Calculated properties

* In5N2P3(100) surface (Imm2), 5.8 Å film: PBEsol ionization potential 5.05 eV
* HfZrO4, (010) film, about 10 Å thick (on the ordered crystal's own axes), with Se for the outermost O: rSCAN theoretical band gap 2.20 eV
* TaNS (P4/nmm): PBEsol elastic constant C44 62.14 GPa, Poisson's ratio (Hill average) 0.347, longitudinal speed of sound in a polycrystal 5.698 km/s, transverse speed of sound in a polycrystal 2.757 km/s, elastic Debye temperature 396.8 K
* Mo4SeTe7 (Pm), neutral V_Te (site 7 of 7), 24-atom cell, from the pure elements: rev-vdW-DF2 formation energy 2.95 eV